Simulation summary

We ran r²SCAN on an In atom (bonded to 5 O; 3.64 Å from the defect) at interstitial H (charge +1; as a hydroxyl; nearest metals Zn at 2.4 Å, In at 2.6 Å, Zn at 2.8 Å, In at 2.9 Å and In at 2.9 Å) in amorphous In-Zn oxide (In:Zn = 2:1) (remark: not checked against measurements; a learned potential made the glass; without the cell's charged background, about 0.2 eV higher per unit of positive charge; with the core hole its sign may differ) and found that its In 1s BE shift (initial state only) vs. mean In BE of the defect-free film is 0.10 eV and its change in the atom's initial-state In 1s binding energy on introducing the defect is 0.13 eV.
We ran r²SCAN on an In atom (bonded to 5 O; 3.39 Å from the defect) at interstitial H (charge -1; as H on metal; nearest metals Ga at 1.8 Å, In at 1.9 Å, Zn at 3.0 Å, In at 3.4 Å and In at 3.4 Å) in amorphous In-Ga-Zn-O (In:Ga:Zn = 3:1:1) (remark: not checked against measurements; a learned potential made the glass; usually not the lowest form at this charge; without the cell's charged background, about 0.2 eV higher per unit of positive charge; with the core hole its sign may differ) and found that its In 1s BE shift (initial state only) vs. mean In BE of the defect-free film is 0.28 eV and its change in the atom's initial-state In 1s binding energy on introducing the defect is 0.02 eV.
We ran r²SCAN on an In atom (bonded to 6 O; to 5 O without the defect; 2.59 Å from the defect) at interstitial H (charge -1; as a hydroxyl; nearest metals Ga at 2.4 Å, In at 2.6 Å, Ga at 2.8 Å, In at 3.0 Å and In at 3.1 Å) in In-Ga-O in the amorphous phase (In:Ga at. ratio 2:1) (remark: not checked against measurements; a learned potential made the glass; metals trap two of the electrons, and in HSE06 such forms are almost never as stable as charge +1; without the cell's charged background, about 0.2 eV higher per unit of positive charge; with the core hole its sign may differ) and found that its In 1s BE shift (initial state only) vs. mean In BE of the defect-free film is -0.43 eV and its change in the atom's initial-state In 1s binding energy on introducing the defect is -0.16 eV.
When an In atom (bonded to 6 O; 3.43 Å from the defect) at an O vacancy holding one H (charge +1; as H on metal; the missing O was bonded to 3 In and 1 Ga; nearest metals Ga at 1.8 Å, In at 2.2 Å, In at 2.3 Å, In at 2.8 Å and Ga at 3.4 Å) in amorphous In-Ga oxide (In:Ga = 3:1) is calculated with r²SCAN (remark: not checked against measurements; a learned potential made the glass; without the cell's charged background, about 0.2 eV higher per unit of positive charge; with the core hole its sign may differ), the In 1s BE shift (initial state only) vs. mean In BE of the defect-free film is -0.02 eV and the change in the atom's initial-state In 1s binding energy on introducing the defect is 0.05 eV.
We ran r²SCAN on an In atom (bonded to 6 O; 3.79 Å from the defect) at interstitial H (charge +1; as a hydroxyl; nearest metals Zn at 2.5 Å, In at 2.7 Å, Zn at 3.0 Å, Zn at 3.1 Å and Ga at 3.4 Å) in amorphous InGaZnO4 with a low mass density of 5.24 g cm⁻³ (remark: not checked against measurements; a learned potential made the glass; includes a lasting rearrangement of the glass; without the cell's charged background, about 0.2 eV higher per unit of positive charge; with the core hole its sign may differ) and found that its In 1s BE shift (initial state only) vs. mean In BE of the defect-free film is -0.70 eV and its change in the atom's initial-state In 1s binding energy on introducing the defect is -0.16 eV.
When an In atom (with a share of the trapped electrons; neighbours O at 2.12, 2.24, 2.33 and 2.45 Å; nearest metal In at 2.99 Å; 2.13 Å from the defect) at an O vacancy holding one H (charge -1; as H on metal; the missing O was bonded to 4 In; nearest metals In at 1.5 Å, In at 2.1 Å, In at 2.2 Å, In at 2.5 Å and Zn at 3.7 Å) in amorphous In-Ga-Zn-O (In:Ga:Zn = 5:1:6) is calculated with r²SCAN (remark: not checked against measurements; a learned potential made the glass; it may ionize in a larger cell; metals trap two of the electrons, and in HSE06 such forms are almost never as stable as charge +1; without the cell's charged background, about 0.2 eV higher per unit of positive charge; with the core hole its sign may differ), the In 1s BE shift (initial state only) vs. mean In BE of the defect-free film is 0.28 eV and the change in the atom's initial-state In 1s binding energy on introducing the defect is 0.12 eV.
When an In atom (bonded to 5 O; 3.50 Å from the defect) at interstitial H (charge -1; as H on metal; nearest metals In at 2.0 Å, In at 2.0 Å, Ga at 2.6 Å, Zn at 3.2 Å and In at 3.3 Å) in amorphous In-Ga-Zn-O (In:Ga:Zn = 2:3:1) is calculated with r²SCAN (remark: not checked against measurements; a learned potential made the glass; usually not the lowest form at this charge; without the cell's charged background, about 0.2 eV higher per unit of positive charge; with the core hole its sign may differ), the In 1s BE shift (initial state only) vs. mean In BE of the defect-free film is 0.17 eV and the change in the atom's initial-state In 1s binding energy on introducing the defect is 0.07 eV.
When an In atom (bonded to 4 O; to 5 O without the defect; 2.41 Å from the defect) at an O vacancy holding two H (charge 0; as two H on metals; the missing O was bonded to 2 In and 1 Zn; nearest metals Zn at 1.8 Å, In at 1.9 Å, In at 2.4 Å, In at 3.1 Å and Zn at 3.6 Å) in In-Zn-O in the amorphous phase (In:Zn at. ratio 1:2) is calculated with r²SCAN (remark: not checked against measurements; a learned potential made the glass; with the core hole its sign may differ), the In 1s BE shift (initial state only) vs. mean In BE of the defect-free film is 0.69 eV and the change in the atom's initial-state In 1s binding energy on introducing the defect is 0.67 eV.
We ran r²SCAN on an In atom (bonded to 5 O; 3.30 Å from the defect) at interstitial H (charge +1; as a hydroxyl; nearest metals In at 2.8 Å, In at 2.9 Å, In at 2.9 Å, In at 3.0 Å and In at 3.0 Å) in amorphous In-Ga-Zn oxide (In:Ga:Zn = 10:1:1) (remark: not checked against measurements; a learned potential made the glass; includes a lasting rearrangement of the glass; without the cell's charged background, about 0.2 eV higher per unit of positive charge; with the core hole its sign may differ) and found that its In 1s BE shift (initial state only) vs. mean In BE of the defect-free film is 0.22 eV and its change in the atom's initial-state In 1s binding energy on introducing the defect is -0.18 eV.
We ran r²SCAN on an In atom (bonded to 6 O; 3.86 Å from the defect) at interstitial H (charge -1; as a hydroxyl; nearest metals Zn at 2.5 Å, Zn at 2.6 Å, In at 2.7 Å, In at 2.7 Å and In at 2.8 Å) in In-Zn-O in the amorphous phase (In:Zn at. ratio 5:1) (remark: not checked against measurements; a learned potential made the glass; it may ionize in a larger cell; metals trap two of the electrons, and in HSE06 such forms are almost never as stable as charge +1; without the cell's charged background, about 0.2 eV higher per unit of positive charge; with the core hole its sign may differ) and found that its In 1s BE shift (initial state only) vs. mean In BE of the defect-free film is 0.00 eV and its change in the atom's initial-state In 1s binding energy on introducing the defect is 0.10 eV.
When an In atom (bonded to 6 O; 2.67 Å from the defect) at an O vacancy holding two H (charge +2; as one H on metal and a hydroxyl; the missing O was bonded to 2 Ga and 1 Zn; nearest metals Ga at 1.8 Å, Ga at 1.9 Å, Zn at 2.6 Å, Zn at 3.2 Å and Ga at 3.4 Å) in amorphous In-Ga-Zn oxide (In:Ga:Zn = 1:3:6) is calculated with r²SCAN (remark: not checked against measurements; a learned potential made the glass; without the cell's charged background, about 0.2 eV higher per unit of positive charge; with the core hole its sign may differ), the In 1s BE shift (initial state only) vs. mean In BE of the defect-free film is -0.07 eV and the change in the atom's initial-state In 1s binding energy on introducing the defect is 0.37 eV.
We ran r²SCAN on an In atom (bonded to 6 O; 2.67 Å from the defect) at two interstitial H from a split H2 (charge 0; as one H on metal and a hydroxyl; the metals nearest to either H are In at 1.8 Å, In at 2.6 Å, In at 2.6 Å, In at 2.6 Å and In at 2.7 Å) in amorphous In-Ga-Zn oxide (In:Ga:Zn = 4:1:1) (remark: not checked against measurements; a learned potential made the glass; with the core hole its sign may differ) and found that its In 1s BE shift (initial state only) vs. mean In BE of the defect-free film is 0.20 eV and its change in the atom's initial-state In 1s binding energy on introducing the defect is 0.06 eV.
When an In atom (bonded to 5 O; 3.23 Å from the defect) at an O vacancy holding two H (charge +2; as one H on metal and a hydroxyl; the missing O was bonded to 3 In; nearest metals In at 2.2 Å, In at 2.3 Å, In at 2.4 Å, In at 3.2 Å and In at 3.2 Å) in amorphous In2O3 is calculated with r²SCAN (remark: not checked against measurements; a learned potential made the glass; without the cell's charged background, about 0.2 eV higher per unit of positive charge; with the core hole its sign may differ), the In 1s BE shift (initial state only) vs. mean In BE of the defect-free film is 0.38 eV and the change in the atom's initial-state In 1s binding energy on introducing the defect is 0.05 eV.
When an In atom (bonded to 5 O; to 6 O without the defect; 3.59 Å from the defect) at an O vacancy with one H 3.5 Å away (charge -1; as H on metal; the missing O was bonded to 1 Ga and 3 Zn; the metals nearest to the vacant site are Zn at 1.5 Å, Ga at 1.7 Å, Zn at 2.0 Å, In at 3.3 Å and Ga at 3.5 Å) in amorphous In-Ga-Zn-O (In:Ga:Zn = 3:2:1) is calculated with r²SCAN (remark: not checked against measurements; a learned potential made the glass; metals trap two of the electrons, and in HSE06 such forms are almost never as stable as charge +1; without the cell's charged background, about 0.2 eV higher per unit of positive charge; with the core hole its sign may differ), the In 1s BE shift (initial state only) vs. mean In BE of the defect-free film is 0.17 eV and the change in the atom's initial-state In 1s binding energy on introducing the defect is 0.02 eV.
When an In atom (bonded to 6 O; 2.40 Å from the defect) at interstitial H (charge +1; as a hydroxyl; nearest metals Ga at 2.3 Å, In at 2.4 Å, Ga at 2.5 Å, In at 2.7 Å and Ga at 2.8 Å) in In-Ga-O in the amorphous phase (In:Ga at. ratio 1:5) is calculated with r²SCAN (remark: not checked against measurements; a learned potential made the glass; without the cell's charged background, about 0.2 eV higher per unit of positive charge; with the core hole its sign may differ), the In 1s BE shift (initial state only) vs. mean In BE of the defect-free film is 0.32 eV and the change in the atom's initial-state In 1s binding energy on introducing the defect is 0.25 eV.
We ran r²SCAN on an In atom (bonded to 6 O and 1 H; to 6 O without the defect; 2.30 Å from the defect) at interstitial H (charge -1; as H on metal; nearest metals Ga at 1.8 Å, In at 2.1 Å, In at 2.3 Å, In at 3.0 Å and Ga at 3.3 Å) in In-Ga-O in the amorphous phase (In:Ga at. ratio 1:1) (remark: not checked against measurements; a learned potential made the glass; usually not the lowest form at this charge; without the cell's charged background, about 0.2 eV higher per unit of positive charge; with the core hole its sign may differ) and found that its In 1s BE shift (initial state only) vs. mean In BE of the defect-free film is 0.22 eV and its change in the atom's initial-state In 1s binding energy on introducing the defect is 0.09 eV.
We ran r²SCAN on an In atom (bonded to 5 O; 3.33 Å from the defect) at an O vacancy holding two H (charge 0; as two H on metals; the missing O was bonded to 3 In; nearest metals In at 1.9 Å, In at 2.3 Å, In at 2.4 Å, Zn at 3.2 Å and Zn at 3.3 Å) in In-Zn-O in the amorphous phase (In:Zn at. ratio 1:1) (remark: not checked against measurements; a learned potential made the glass; includes a lasting rearrangement of the glass; with the core hole its sign may differ) and found that its In 1s BE shift (initial state only) vs. mean In BE of the defect-free film is -0.10 eV and its change in the atom's initial-state In 1s binding energy on introducing the defect is -0.25 eV.
When an In atom (bonded to 4 O; 3.31 Å from the defect) at an O vacancy (charge +2; the missing O was bonded to 2 In and 2 Zn; nearest metals In at 2.2 Å, Zn at 2.2 Å, In at 2.4 Å, Zn at 2.5 Å and Zn at 3.2 Å) in amorphous In-Zn oxide (In:Zn = 1:5) is calculated with r²SCAN (remark: not checked against measurements; a learned potential made the glass; the structure isn't a minimum in HSE06; without the cell's charged background, about 0.2 eV higher per unit of positive charge; with the core hole its sign may differ), the In 1s BE shift (initial state only) vs. mean In BE of the defect-free film is 0.23 eV and the change in the atom's initial-state In 1s binding energy on introducing the defect is -0.02 eV.
We ran r²SCAN on an In atom (bonded to 6 O; 2.48 Å from the defect) at interstitial H (charge +1; as a hydroxyl; nearest metals Zn at 2.4 Å, In at 2.5 Å, Zn at 2.5 Å, In at 2.6 Å and Zn at 2.7 Å) in amorphous In-Ga-Zn-O (In:Ga:Zn = 1:1:4) (remark: not checked against measurements; a learned potential made the glass; includes a lasting rearrangement of the glass; without the cell's charged background, about 0.2 eV higher per unit of positive charge; with the core hole its sign may differ) and found that its In 1s BE shift (initial state only) vs. mean In BE of the defect-free film is 0.06 eV and its change in the atom's initial-state In 1s binding energy on introducing the defect is 0.25 eV.
We ran r²SCAN on an In atom (bonded to 4 O; to 5 O without the defect; 2.46 Å from the defect) at an O vacancy with one H 3.3 Å away (charge -1; as H on metal; the missing O was bonded to 3 In and 1 Zn; the metals nearest to the vacant site are In at 1.7 Å, In at 2.1 Å, In at 2.5 Å, In at 2.7 Å and Zn at 3.7 Å) in amorphous In-Ga-Zn oxide (In:Ga:Zn = 3:1:2) (remark: not checked against measurements; a learned potential made the glass; it may ionize in a larger cell; metals trap two of the electrons, and in HSE06 such forms are almost never as stable as charge +1; without the cell's charged background, about 0.2 eV higher per unit of positive charge; with the core hole its sign may differ) and found that its In 1s BE shift (initial state only) vs. mean In BE of the defect-free film is -0.05 eV and its change in the atom's initial-state In 1s binding energy on introducing the defect is 0.05 eV.
We ran r²SCAN on an In atom (with a share of the trapped electrons; neighbours O at 2.20, 2.22, 2.23 and 2.25 Å; nearest metal In at 2.91 Å; 1.82 Å from the defect) at an O vacancy with one H 2.5 Å away (charge -1; as H on metal; the missing O was bonded to 2 In, 1 Ga and 1 Zn; the metals nearest to the vacant site are In at 1.8 Å, In at 1.9 Å, In at 2.7 Å, In at 3.3 Å and Ga at 3.6 Å) in amorphous In-Ga-Zn-O (In:Ga:Zn = 5:1:3) (remark: not checked against measurements; a learned potential made the glass; it may ionize in a larger cell; metals trap two of the electrons, and in HSE06 such forms are almost never as stable as charge +1; without the cell's charged background, about 0.2 eV higher per unit of positive charge; with the core hole its sign may differ) and found that its In 1s BE shift (initial state only) vs. mean In BE of the defect-free film is 0.34 eV and its change in the atom's initial-state In 1s binding energy on introducing the defect is 0.29 eV.
We ran r²SCAN on an In atom (bonded to 6 O; to 7 O without the defect; 2.44 Å from the defect) at an O vacancy (charge +2; the missing O was bonded to 3 In and 1 Zn; nearest metals In at 2.2 Å, In at 2.4 Å, In at 2.4 Å, Zn at 2.9 Å and Ga at 3.5 Å) in amorphous In-Ga-Zn-O (In:Ga:Zn = 2:1:1) (remark: not checked against measurements; a learned potential made the glass; includes a lasting rearrangement of the glass; without the cell's charged background, about 0.2 eV higher per unit of positive charge; with the core hole its sign may differ) and found that its In 1s BE shift (initial state only) vs. mean In BE of the defect-free film is -0.03 eV and its change in the atom's initial-state In 1s binding energy on introducing the defect is 0.34 eV.
We ran r²SCAN on an In atom (bonded to 5 O and 1 H; to 5 O without the defect; 1.93 Å from the defect) at interstitial H (charge -1; as H on metal; nearest metals Ga at 1.6 Å, In at 1.9 Å, Zn at 2.7 Å, Zn at 3.0 Å and Ga at 3.2 Å) in amorphous In-Ga-Zn-O (In:Ga:Zn = 2:1:3) (remark: not checked against measurements; a learned potential made the glass; usually not the lowest form at this charge; without the cell's charged background, about 0.2 eV higher per unit of positive charge; with the core hole its sign may differ) and found that its In 1s BE shift (initial state only) vs. mean In BE of the defect-free film is -0.47 eV and its change in the atom's initial-state In 1s binding energy on introducing the defect is -0.24 eV.
We ran r²SCAN on an In atom (bonded to 6 O; 2.74 Å from the defect) at interstitial H (charge -1; as a hydroxyl; nearest metals Zn at 2.3 Å, Zn at 2.5 Å, Zn at 2.7 Å, In at 2.7 Å and In at 2.7 Å) in In-Zn-O in the amorphous phase (In:Zn at. ratio 1:3) (remark: not checked against measurements; a learned potential made the glass; it may ionize in a larger cell; metals trap two of the electrons, and in HSE06 such forms are almost never as stable as charge +1; without the cell's charged background, about 0.2 eV higher per unit of positive charge; with the core hole its sign may differ) and found that its In 1s BE shift (initial state only) vs. mean In BE of the defect-free film is 0.12 eV and its change in the atom's initial-state In 1s binding energy on introducing the defect is -0.04 eV.